At the r2SCAN meta-GGA level, an In atom (bonded to 5 O; 2.95 Å from the defect) at interstitial H (charge +1; as a hydroxyl; nearest metals Ga at 2.5 Å, Ga at 2.5 Å, Zn at 2.6 Å, In at 2.9 Å and In at 3.2 Å) in low-density a-InGaZnO4 model with ρ = 4.75 g·cm⁻³ (remark: such values missed their lab check, which had only other elements; a learned potential made the glass; the structure isn't a minimum in HSE06) shows a ¹¹⁵In quadrupolar coupling constant C_Q of -223 MHz and an EFG tensor asymmetry of 0.25.